* Na4Cu2I5Cl [C2/m]: SevenNet-l3i5 (machine-learned potential) ΔHf -0.97 eV per atom
* In3Ga3PSb5 [Pmm2]: hybrid DFT (HSE06) (remark: doubtful: it includes the strain energy of another functional's geometry) ΔHf 0.04 eV per atom
* CsKGe2As2 [P3m1]: DFT-LDA (remark: doubtful: it includes the strain energy of another functional's geometry) ΔHf -0.31 eV per atom
* CuAgHgSiS4 [I-4]: DFT-LDA ΔHf -0.47 eV per atom
* La2PbSnO6 [R3]: DFT (PBEsol) ΔHf -2.47 eV per atom
* Zr3SSe2Te3 [P3m1]: BEEF-vdW ΔHf -1.15 eV per atom
* C30H12O4 [P-1]: HSE06+D3(BJ) (remark: doubtful: it includes the strain energy of another functional's geometry) ΔHf -0.13 eV per atom
* ZnIn2O4 [Cmcm]: DFT (r2SCAN) ΔHf -1.65 eV per atom